When a lone Pt adatom at a square-microfaceted A step on Os(0001) is calculated with transition-state theory on r²SCAN+rVV10 (remark: this method missed its lab check on barriers), the rate per path of hopping on the terrace (25 °C) is 190000 s⁻¹, the rate per path of hopping on the terrace (100 °C) is 5e+06 s⁻¹, the rate per path of hopping on the terrace (250 °C) is 2.1e+08 s⁻¹ and the rate per path of hopping on the terrace (400 °C) is 1.6e+09 s⁻¹.